At the r2SCAN meta-GGA level, the platinum aluminum germanide Pt₆AlGe (I4̄2m, No. 121) shows an unscreened free-electron (Drude) plasma energy of 3.31 eV, a minimum unscreened plasma energy over polarizations of 3.02 eV, a solar-weighted absorptance of an optically thick sample of 42 %, a T_lum (film thickness 10 nm) of 15 %, a spectral width of the indefinite-permittivity range of 0.00 eV and a mean interband ε″ (800–2500 nm) of 33. According to r2SCAN meta-GGA, Pd2AuIn (Fm-3m) has a total DOS at the Fermi energy calculated with SOC of 0.36 per eV per atom. At the r2SCAN meta-GGA level, the sodium gadolinium molybdenum oxide Na₅GdMo₄O₁₆ (I4₁/a, No. 88) shows a rigidity modulus of 23.5 GPa, a Young's modulus (Y) of 61.6 GPa, a transverse contraction ratio of 0.31, a ρ of 4.08 g/cm3, a bulk modulus B of 55.0 GPa and a universal elastic anisotropy index of 0.19. According to r2SCAN+rVV10 shifted to the HSE06 gap, the hafnium tin telluride HfSnTe₃ (Pnma, No. 62) has a theoretical absorption edge offset above Eg of 0.22 eV, a photon energy at which the direct absorption coefficient reaches 10 μm⁻¹ of 1.37 eV, a direct optical absorption coefficient α at λ = 589 nm of 20 per μm and an ideal solar cell efficiency for a 0.5 μm thick absorber with direct absorption only of 20.4 %. At the r2SCAN meta-GGA level, the Y-Ni-Zn compound Y₂Ni₅Zn₅ (Pmmm, No. 47) shows a product of resistivity and electron mean free path along the least favourable axis of 20.1 ×10⁻¹⁶ Ω m². At the r2SCAN+U level, NiPd(BO3)2 (R-3) shows a number of electrons in occupied 2p states per O atom of 4.9 and a normalized first moment of the occupied O 2p projected density of states about the VBM of -3.61 eV. At the r2SCAN meta-GGA level, WMnCo (Imma) shows a magnetic moment of 0.00 μB/atom. According to r2SCAN meta-GGA, the Sr-Ag-Sn compound Sr₂AgSn (P4/mmm, No. 123) has a product of resistivity and electron mean free path along the least favourable axis of 37.6 ×10⁻¹⁶ Ω m². According to r2SCAN meta-GGA, the scandium iridium silicide Sc₄Ir₇Si₆ (Im3̄m, No. 229) has a real part of the dielectric constant at a wavelength of 633 nm of 23 and an ε″(633 nm) of 12. At the r2SCAN meta-GGA level, Y₃Mg₃RhPdCu (P6̄, No. 174) shows a nearest-neighbour Mg–Cu distance of 2.68 Å, a nearest-neighbour Mg–Pd distance of 2.88 Å, a nearest-neighbour Mg–Rh distance of 2.89 Å and a nearest-neighbour Y–Rh distance of 2.94 Å. According to r2SCAN meta-GGA, ferroelectric tin hypothiodiphosphate has a Pugh's ductility index (B/G) of 1.45, a longitudinal sound velocity vL of 2.92 km/s, a transverse speed of sound of 1.75 km/s, a mean sound velocity vm of 1.94 km/s, a ΘD of 198 K and a minimum lattice contribution to the thermal conductivity of 0.42 W/mK. According to r2SCAN meta-GGA, TiCrAs (P-62m) has a 400–700 nm absorption cross section per volume of a sphere in water in the small-particle limit of 13 μm²/μm³ and a 700–1350 nm absorption cross section per volume of a sphere in water in the small-particle limit of 4.2 μm²/μm³.